First-principles data

| Formula | Case | Method | Remark | ¹⁷O NMR quadrupolar coupling parameter C_Q [MHz] | Quadrupolar asymmetry parameter ηQ |
|---|---|---|---|---|---|
| amorphous InGaZnO4 of low density (4.75 g/cm³) | O atom (bonded to 1 In, 1 Ga and 2 Zn; 3.06 Å from the defect) at an O vacancy (charge +2; the missing O was bonded to 1 In and 2 Ga; nearest metals In at 2.0 Å, Ga at 2.7 Å, Ga at 3.0 Å, Ga at 3.2 Å and Ga at 3.7 Å) | r2SCAN | such values missed their lab check; a learned potential made the glass; includes a lasting rearrangement of the glass | 4.19 | 0.17 |